Computed values

Within PET-OMat-S (machine-learned potential), Se_Sb in Sr3BSbO3 (space group P63/mmc) (on 1 of 6 sublattice sites) is found to have a substitution energy of -1.24 eV.
Within r2SCAN+rVV10, Fe_Sn in Sn2Si3C2Ge3 (space group C2) (on 1 of 6 sublattice sites) is found to have a substitution energy of 0.69 eV.
Within r²SCAN, Y_La (15-fold site) in SnZn5La2 (space group P21/m) (on 1 of 8 sublattice sites) is found to have a substitution energy of 0.03 eV.
Within HSE, Sn_Bi in BiSc4S2 (space group P21/m) (on 1 of 4 sublattice sites) is found to have a substitution energy of 0.04 eV.
Cd_Al in AlTa2C MAX phase (on 1 of 8 sublattice sites) was studied in r²SCAN, where its substitution energy equals 1.09 eV.
Within r2SCAN+rVV10, Os_Ru in Ru2MgGe2 (space group I4/mmm) (on 1 of 10 sublattice sites) (remark: doubtful: it includes the strain energy of another functional's geometry) is found to have a substitution energy of 0.76 eV.
Br_Se (site 2 of 3) in Re2SSe3 (space group P-1) (on 1 of 18 sublattice sites) was studied in rev-vdW-DF2 (remark: doubtful: it includes the strain energy of another functional's geometry), where its substitution energy equals 0.77 eV.
Within r²SCAN, F_C in Sc3CP (space group Cmcm) (on 1 of 6 sublattice sites) is found to have a substitution energy of -3.71 eV.
Se_S (site 2 of 2) in Y6SbP2S3 (space group P-1) (on 1 of 9 sublattice sites) was studied in HSE, where its substitution energy equals 0.28 eV.
Sb_Ge (site 1 of 5) in Mo3VGe5Si3 (space group Pm) (on 1 of 10 sublattice sites) was studied in r2SCAN+SOC (remark: doubtful: it includes the strain energy of another functional's geometry), where its substitution energy equals 0.39 eV.
W_Cd in wurtzite CdS (space group P63mc) (on 1 of 18 sublattice sites) was studied in MACE-MPA-0 (machine-learned potential), where its substitution energy equals 3.41 eV.
I_Te in Pb4S2SeTe (space group Pmm2) (on 1 of 4 sublattice sites) was studied in r2SCAN+rVV10+SOC (remark: doubtful: it includes the strain energy of another functional's geometry), where its substitution energy equals -0.49 eV.